Simulation summary

Crystal & Symmetry & Method & Result \\
\hline
CsCl-type ScMg & - & r2SCAN & ρ 2.48 g cm⁻³; E_compound − E_competing phases -3 meV per atom; cohesive energy 2.91 eV/atom; electronic density of states at the Fermi level N(EF) 1.19 per eV per atom \\
Tl3Sb & I4/mmm & r2SCAN & ρ 10.00 g cm⁻³; electronic density of states at the Fermi level N(EF) 0.408 per eV per atom \\
ZrBi2 & I4/mcm & r2SCAN & ρ 10.56 g cm⁻³; E_compound − E_competing phases 11 meV per atom; cohesive energy 3.76 eV/atom; electronic density of states at the Fermi level N(EF) 0.22 per eV per atom \\
Ni2MnAl & Fm-3m & r2SCAN & ρ 6.91 g cm⁻³; E_compound − E_competing phases -14 meV per atom; cohesive energy 4.53 eV/atom; electronic density of states at the Fermi level N(EF) 0.77 per eV per atom \\
HgO2 & #58 & r2SCAN & ρ 8.40 g cm⁻³; E_compound − E_competing phases 313 meV per atom; cohesive energy 2.01 eV/atom \\
SrAuSb & P-6m2 & PBE & ρ 7.67 g cm⁻³; E_compound − E_competing phases 34 meV per atom; cohesive energy 3.31 eV/atom; electronic density of states at the Fermi level N(EF) 0.25 per eV per atom \\
CsSnI2Cl & #62 & r2SCAN+rVV10 & ρ 4.65 g cm⁻³; E_compound − E_competing phases 22 meV per atom; cohesive energy 2.96 eV/atom \\
Bi2ScO4Br & #123 & r2SCAN & ρ 7.64 g cm⁻³; E_compound − E_competing phases 32 meV per atom; cohesive energy 4.71 eV/atom \\